Calculated properties

the RPA on formation and cohesion (on r²SCAN's orbitals) predicts that IrLi2Sn (space group F-43m, cubic) (remark: from white Sn) has a RPA-calculated E_form of -0.42 eV per atom.